SiO2 (amorphous, OH coverage 4.1 nm⁻²), reaction O-H* + O-Ga(OH)2* → (O)2Ga(OH)* + H2O (condensation; following O-H* + GaMe3 → O-GaMe2* + CH4 and then O-GaMe2* + H2O → O-GaMe(OH)* + CH4 and then O-GaMe(OH)* + H2O → O-Ga(OH)2* + CH4; the grafted Ga is bonded to one O and one OH of the surface), lateral cell size 1.45 nm² / r2SCAN+rVV10 (remark: one patch of a glass that a learned potential made) / zero-point energy correction to the activation energy -0.08 eV / ZPE correction to the reaction energy, to the separated products -0.07 eV
fluorinated β-Ga2O3(010) with 11.6 F/nm², ligand transfer F* + CH3OH → OCH3* + HF, which hands OCH3 to a top Ga atom (originally bonded to 3 F and 2 O), A = 1.37 nm² per surface cell / r2SCAN+rVV10 (remark: the surface is metastable, as it has a lower form) / ΔZPE of activation from the adsorbed state -0.07 eV / ΔZPE‡ (separated reactants → TS) 0.03 eV / zero-point vibrational energy correction to the adsorption energy before reaction 0.1 eV / ΔZPE of reaction (separated reactants → separated products) -0.05 eV
a-Si3N4 (NH2 areal density = 4.3 nm⁻², NH areal density = 4.3 nm⁻²), etch step (*N)2(*NH)SiF + HF(g) + HF(g) → (*N)(*NH)SiF2 + *NH + HF(g) (HF breaking the Si-N back bond (to *N), with a second HF as the proton's relay), reacting Si: initial d(Si-F) = 1.61 Å, d(Si-N) = 1.70, 1.78, 1.82 Å, 1.78 Å bond broken, 1.16 nm² supercell / r2SCAN+rVV10 (remark: a proton is already shared or passed in the adsorbed state; one patch of a glass that a learned potential made; one site of one small amorphous model; the surface is metastable, as it has a lower form) / ZPE correction to Ea (adsorbed state → TS) 0.00 eV / zero-point energy correction to the co-adsorption energy of the two reactant molecules 0.17 eV
dimer-reconstructed Si(100)-(2×1) surface with each dimer atom capped by one Br, etch step (*Si)2SiBr2 + Cl(g) → (*Si)SiBr2Cl + *Si• (Cl• breaking the Si-Si back bond; once the site has reacted with 1 Br2), A = 1.18 nm² per surface cell / r2SCAN+rVV10 (remark: includes the strain of a crowded layer; its electronic state is in doubt; one ligand starts as a bridge to another atom; other bonds change too) / ΔZPE of activation from the adsorbed state -0.01 eV